{"formula": "hydroxylated (0001) slab of hexagonal La2O3 (OH coverage: 10.0 nm⁻²)", "case": "surface O atom (bonded to H and 2 La, and to Al of the adsorbate; donating an H bond to O; 0.2 Å above the adsorbate-free surface's top heavy atom) beside the adsorbed product of the step O-H* + AlEt3 → O-AlEt2* + C2H6, coverage 0.83 per nm²", "xc": "r2SCAN on r2SCAN+rVV10 geometries", "remark": "one of several forms of this termination; the surface is metastable, as it has a lower form; the product may have lower forms; a little less sure, as it converged slowly", "Bader charge on O in the core-hole state, including the charge of the hole [e]": -0.91}
{"formula": "ZnO(10-10) (wurtzite), hydroxylated, with 3.0 terminal OH/nm², 3.0 bridging OH/nm² and 3.0 H2O/nm²", "case": "surface O atom (bonded to Zn, and to W of the adsorbate; 0.2 Å above the adsorbate-free surface's top heavy atom) beside the adsorbed product of the step O-H* + WF6 → O-WF5* + HF, coverage 0.75 per nm²", "xc": "r2SCAN on r2SCAN+rVV10 geometries", "remark": "the product may have lower forms; less sure, as electrons probably drifted into a level that the hole pulls down", "Bader charge on O in the core-hole state, including the charge of the hole [e]": -0.65}
{"formula": "monoclinic HfO2", "case": "pair made of sulfur at the oxygen position and titanium at the hafnium position, charge +2, on the O site with 3 Hf at 2.04 to 2.14 Å, atom: O with 1 S at 1.68 Å, 1 Ti at 2.19 Å and 2 Hf at 2.22 to 2.26 Å, 1.7 Å from the defect", "xc": "r2SCAN", "ground-state Bader charge of O [e]": -1.20, "defect-induced change in the Bader charge on oxygen [e]": 0.09}
{"formula": "hydroxyl-covered monoclinic ZrO2(-111) with a bridging OH density of 4.5 × 10¹⁴ cm⁻²", "case": "surface O atom (bonded to 3 Zr, and to Hf of the adsorbate; 1.0 Å below the adsorbate-free surface's top heavy atom) beside intact adsorbed Hf(OMe)4, coverage 0.75 per nm²", "xc": "r2SCAN on r2SCAN+rVV10 geometries", "remark": "a bond of the surface opens", "ground-state Bader charge of O [e]": -1.35, "Bader charge on O in the core-hole state, including the charge of the hole [e]": -0.83}
{"formula": "cubic Y2O3", "sg": "Ia-3", "case": "Hf on Y's site next to Si on Y's site, charge 0, on the Y site with 6 O at 2.25 to 2.33 Å", "xc": "r2SCAN", "net atomic charge from Bader analysis for one O atom 2.0 Å from the center of the defect [e]": -1.39, "mean Bader charge per atom for 2 O atoms lying 2.1 Å from the defect center [e]": -1.59, "net atomic charge from Bader analysis for one O atom 2.2 Å from the center of the defect [e]": -1.38, "net atomic charge from Bader analysis for one O atom 2.6 Å from the center of the defect [e]": -1.59, "net atomic charge from Bader analysis for one O atom 3.0 Å from the center of the defect [e]": -1.42, "net atomic charge from Bader analysis for one Y atom 3.1 Å from the center of the defect [e]": 2.22}
{"formula": "α-cristobalite SiO2(101) with 4.9 single silanols per nm²", "case": "surface O atom (bonded to Si, and to Ga of the adsorbate; 0.3 Å below the adsorbate-free surface's top heavy atom) beside the adsorbed product of the step O-GaEt2* + O3 → O-GaEt(OOOEt)* (earlier: GaEt3 binds at O-H and loses Et as C2H6), coverage 0.61 per nm²", "xc": "r2SCAN on r2SCAN+rVV10 geometries", "remark": "the product may have lower forms", "ground-state Bader charge of O [e]": -1.49, "Bader charge on O in the core-hole state, including the charge of the hole [e]": -0.83}
{"formula": "bixbyite-phase In2O3(111) after hydroxylation, with 3.4 OH/nm² in bridging positions", "case": "surface O atom (bonded to 3 In, and to In of the adsorbate; 0.4 Å below the adsorbate-free surface's top heavy atom) beside the adsorbed product of the step O-InMe2* + H2O2 → O-InMe(OMe)* + H2O (earlier: InMe3 binds at O-H and loses Me as CH4), coverage 0.56 per nm²", "xc": "r2SCAN on r2SCAN+rVV10 geometries", "remark": "the product may have lower forms", "ground-state Bader charge of O [e]": -1.28, "Bader charge on O in the core-hole state, including the charge of the hole [e]": -0.81}
{"formula": "beta-Ga2O3", "sg": "C2/m, monoclinic", "case": "pair made of zinc at the gallium position and an oxygen vacancy defect, charge -1, on the O site with 3 Ga at 1.84 to 1.94 Å and the Ga site with 6 O at 1.94 to 2.07 Å, atom: O with 3 Ga at 1.85 to 2.03 Å and 1 Zn at 2.06 Å, 2.1 Å from the defect", "xc": "r2SCAN", "remark": "the vacancy's electrons may be shared out unevenly", "ground-state Bader charge of O [e]": -1.31, "defect-induced change in the Bader charge on oxygen [e]": 0.00}
{"formula": "(0001)-oriented α-Al2O3 with its surface hydroxylated to 15.3 bridging OH per nm²", "case": "O atom (in C3NiO3; bonded to C; one of 3 alike) of the adsorbed product of the step Ni(CO)4 → Ni(CO)3* + CO, coverage 0.73 per nm²", "xc": "r2SCAN on r2SCAN+rVV10 geometries", "remark": "the product may have lower forms; less sure, as electrons probably drifted into a level that the hole pulls down", "Bader charge on O in the core-hole state, including the charge of the hole [e]": -0.69, "increase in the adsorbate's Bader electron population with the core hole (an overestimate of the charge transfer)": 0.18}
{"formula": "ZrHfO4", "sg": "Pc, monoclinic", "case": "pair made of strontium at the hafnium position and an interstitial hydrogen atom, polar orthorhombic phase, Hf and Zr in alternate (001) planes, charge -1, atom: O with 1 H at 0.97 Å, 1 Hf at 2.10 Å, 1 Zr at 2.26 Å and 1 Sr at 2.43 Å, 1.0 Å from the defect", "xc": "r2SCAN", "ground-state Bader charge of O [e]": -1.36, "defect-induced change in the Bader charge on oxygen [e]": -0.04}